Calculated properties

SrVMnP2 (I-4m2) was studied in HSE06, where its calculated band gap in one spin channel equals 1.17 eV.
the Fe-Co-Ga compound Fe8Co2Ga (#12) was studied in r²SCAN, where its orbital-resolved DOS at EF for Fe 3d (eV⁻¹ per Fe atom) equals 0.42, its orbital-resolved DOS at EF for Co 3d (eV⁻¹ per Co atom) equals 0.27, its orbital-resolved DOS at EF for Ga 4s (eV⁻¹ per Ga atom) equals 0.054 and its orbital-resolved DOS at EF for Ga 4p (eV⁻¹ per Ga atom) equals 0.21.